tetragonal Co<sub>2</sub>RhHf<sub>3</sub> in P4/mmm, No. 123, neutral Co-on-Hf antisite defect (Co<sub>Hf</sub>) (8-fold site), supercell of 24 atoms
functional: TM
average DOS within approximately ±0.4 eV of the Fermi level: 0.688 states/eV per atom
spin polarisation in the vicinity of the Fermi level: 22.23 %
total magnetization of the cell: 11.66 μ_B
largest atomic spin magnetic moment: 2.079 μ_B

trigonal Sn<sub>6</sub>Ir<sub>5</sub>Mn in P321, No. 150, pair in the far arrangement
functional: r²SCAN
shortest Mn···Mn pair distance d<sub>min</sub>: 4.932 Å

monoclinic SrCsN<sub>9</sub> in C2/c, No. 15, C at the N position (C<sub>N</sub>) (site 2 of 5), substitution level 1/36
functional: PET-OMat-S (machine-learned potential)
substitution energy E<sub>sub</sub>: 2.36 eV

monoclinic Al<sub>3</sub>Ga<sub>4</sub>N<sub>7</sub> in Cm, No. 8, Mn at the Al position (Mn<sub>Al</sub>) (site 2 of 3), x_Mn = 16.7%
functional: HISS
calculated widest band gap in the vicinity of the Fermi level: 2.053 eV
calculated HOMO-LUMO gap: 2.053 eV
total magnetization of the cell: 4 μ_B
largest atomic spin magnetic moment: 3.437 μ_B

orthorhombic AuKRbP in Ama2, No. 40, Si at the P position (Si<sub>P</sub>), substitution level 1/8
functional: GGA-PBEsol
calculated HOMO-LUMO gap: 0.160 eV

tetragonal PdPt<sub>3</sub>Co<sub>4</sub> in P4/mmm, No. 123
functional: vdW-DF2
average DOS within approximately ±0.4 eV of the Fermi level: 1.154 states/eV per atom
spin polarisation in the vicinity of the Fermi level: -63.58 %
largest atomic spin magnetic moment: 1.831 μ_B

rhombohedral TiIn<sub>3</sub>Y<sub>3</sub>S<sub>8</sub> in R-3m, No. 166, neutral H in an interstitial position (H<sub>i</sub>), 30-site supercell, all Δμ = 0 relative to the elemental phases
functional: AM05
remark: doubtful: it includes the strain energy of another functional's geometry
formation energy E<sub>f</sub>: 1.16 eV

Ti5Al2C3 in R-3m, In substituting for Al, 16.7% In
functional: r²SCAN
average DOS within approximately ±0.4 eV of the Fermi level: 0.327 states/eV per atom

monoclinic Mg<sub>3</sub>SrBa<sub>2</sub>O<sub>6</sub> in C2, No. 5
functional: GGA-PBEsol
atomic volume: 16.2 Å3/atom

tetragonal EuCo2P2 (101) in I4/mmm, no. 139, 10.6 Å slab
functional: r²SCAN
E<sub>surf</sub>: 1.44 J/m2

tetragonal RuSrGe<sub>3</sub> in I4mm, No. 107
functional: MACE-MPA-0 (machine-learned potential)
enthalpy of formation: -0.42 eV atom⁻¹

TaMn2S6 in C2/m, neutral S vacancy (next to 3 Mn), 27-atom cell, from the pure elements
functional: PET-OMat-S (machine-learned potential)
remark: doubtful: it includes the strain energy of another functional's geometry
formation energy E<sub>f</sub>: 1.30 eV

KCNS, (010) film, about 13 Å thick, with O for the outermost S
functional: HSE06@PBE
ionization potential (IP): 6.39 eV

(100) orthorhombic hafnia surface in Pbcn, No. 60, thickness t = 9.8 Å
functional: HSEsol+SOC
E<sub>vac</sub> − E<sub>CBM</sub>: 2.94 eV
measured: HfO2 (phase not stated): electron affinity = 2.7 eV

tetragonal PtIrScMg in P4mm, No. 99, Zn at the Mg position (Zn<sub>Mg</sub>), substitution level 1/8
functional: r2SCAN+SOC
remark: doubtful: it includes the strain energy of another functional's geometry
substitution energy E<sub>sub</sub>: 0.48 eV

orthorhombic IrY<sub>4</sub>Si<sub>7</sub> in Cmcm, No. 63, pair in the far arrangement
functional: PBEsol+SOC
remark: doubtful
average DOS within approximately ±0.4 eV of the Fermi level: 0.358 states/eV per atom

TiSn2S6 in P-31m
functional: rev-vdW-DF2
enthalpy of formation: -0.75 eV atom⁻¹

trigonal Al<sub>6</sub>Ga<sub>2</sub>N<sub>7</sub>P in P3m1, No. 156, Zn at the Ga position (Zn<sub>Ga</sub>) (next to 1 N), x_Zn = 25%
functional: HSE
average DOS within approximately ±0.4 eV of the Fermi level: 0.039 states/eV per atom

(001) monoclinic nickel metasilicate surface in C2/c, No. 15, thickness t = 7.3 Å
functional: r²SCAN
remark: doubtful: the cells may differ in a second way, such as a distortion that only some of them made, so their differences needn't come from the stated change
E<sub>vac</sub> − E<sub>CBM</sub>: 5.03 eV

C14 WBe<sub>2</sub>, Ta at the W position (Ta<sub>W</sub>), substitution level 1/12
functional: LDA
remark: doubtful: it includes the strain energy of another functional's geometry
substitution energy E<sub>sub</sub>: 0.33 eV

triclinic Co<sub>4</sub>Se<sub>4</sub>Br<sub>3</sub>Cl in P1, No. 1
functional: rVV10
remark: doubtful: it relaxed to a cell whose proportions differ from the given one's by over 8%
enthalpy of formation: -0.49 eV atom⁻¹

(110) orthorhombic BiCaO<sub>2</sub>I surface in Cmcm, No. 63, thickness t = 15.7 Å
functional: HSE12
calculated smallest valence-to-conduction band gap at the same k-point: 4.319 eV

(110) cubic GaAu<sub>2</sub>Zr surface in Fm-3m, No. 225, thickness t = 11.6 Å
functional: TASK
average DOS within approximately ±0.2 eV of the Fermi level: 0.471 states/eV per atom

tetragonal Rh<sub>6</sub>HfSc in P4/mmm, No. 123
functional: PET-OMat-S (machine-learned potential)
atomic volume: 15.2 Å3/atom

HfTi2Te6 in P-31m
functional: HSE06+D3(BJ)
average DOS within approximately ±0.4 eV of the Fermi level: 0.287 states/eV per atom

cubic Cu<sub>12</sub>PtNi<sub>3</sub> in Im-3m, No. 229
functional: PET-OMat-S (machine-learned potential)
enthalpy of formation: -0.02 eV atom⁻¹

(110) monoclinic In<sub>2</sub>Ba<sub>3</sub>As<sub>4</sub> surface in C2/m, No. 12, thickness t = 12.5 Å
functional: HISS+SOC
ionization potential (IP): 4.09 eV

(0001) trigonal RhIr<sub>2</sub> surface in P-3m1, No. 164, thickness t = 6.6 Å
functional: r2SCAN+SOC
WF: 5.43 eV

tetragonal Al<sub>4</sub>InAu<sub>3</sub>Ca<sub>2</sub> in P-4m2, No. 115, neutral N in an interstitial position (N<sub>i</sub>), 30-site supercell, all Δμ = 0 relative to the elemental phases
functional: r2SCAN+rVV10
formation energy E<sub>f</sub>: -0.55 eV

monoclinic TiZrHf<sub>2</sub>Se<sub>8</sub> in C2/m, No. 12, sheet, 2L
functional: r2SCAN+D3(BJ)
cleaving energy: 0.42 J/m2

tetragonal In<sub>7</sub>Pd<sub>2</sub>Ca in I4/mmm, No. 139, neutral In vacancy (V<sub>In</sub>) (10-fold site), 30-site supercell, all Δμ = 0 relative to the elemental phases
functional: MACE-MPA-0 (machine-learned potential)
formation energy E<sub>f</sub>: 1.49 eV

rhombohedral calcium metagermanate in R-3, No. 148, neutral Ge vacancy (V<sub>Ge</sub>), 40-site supercell, all Δμ = 0 relative to the elemental phases
functional: r²SCAN
formation energy E<sub>f</sub>: 11.15 eV